First-principles data

Formula & Symmetry & Case & Theory & Remark & Result \\
\hline
NaGeAs & P3m1 & - & PBEsol+D3 & - & shear modulus (VRH average) 24.27 GPa; Hill Young's modulus E$_H$ 60.20 GPa; single-crystal elastic constant C11 96.50 GPa; single-crystal elastic constant C12 23.10 GPa; single-crystal elastic constant C13 17.99 GPa \\
Mn5S2Te3 & R3m & - & PBEsol & not the ground state & mean atomic volume 25.3 A^3/atom \\
CdNa$_2$Cl$_2$Br$_2$ & I4/mmm & - & WC & - & lowest zone-center optical phonon frequency (negative if imaginary) -73.71 cm-1 \\
InAgMg$_2$Se$_4$ & I$\bar{4}$2m & +0.75% (100) biaxial strain & PBEsol & doubtful & static ε$_r$ 9.3 \\
Sn$_2$ScLiO$_6$ & R3 & ε = +2.4% along [0001], all other strain components zero & PBEsol & - & strain energy 4.492 meV/atom; applied uniaxial stress (σ > 0 for tension) 5.166 GPa \\
Ca$_2$BaF$_6$ & Immm & - & PET-MAD-S 1.6 (machine-learned potential) & - & lowest zone-center optical phonon frequency (negative if imaginary) 110.3 cm-1 \\
HgCuAgSiTe$_4$ & I$\bar{4}$ & - & rev-vdW-DF2 & doubtful: it includes the strain energy of another functional's geometry & ΔE$_f$ -0.05 eV/atom \\
Sc6Au4AlIn & I4/mmm & - & AM05 & - & ΔE$_f$ -0.69 eV/atom \\
Ti2Ru3PtAl2 & I-4m2 & - & AM05 & - & mean atomic volume 13.7 A^3/atom \\
PbLaSbO$_6$ & P312 & at 10 GPa & PBEsol & without LO-TO splitting & highest-frequency Γ mode without LO–TO splitting 692 cm-1 \\
chalcopyrite CdSiAs$_2$ & - & +1% (100) biaxial strain & PBEsol & - & strain energy 1.353 meV/atom; ⟨σ$_∥$⟩ (tension positive) 0.908 GPa \\
ZrMnFeP2 & F222 & - & TM & - & DOS within ~0.4 eV of E$_F$ 0.639 states/eV per atom \\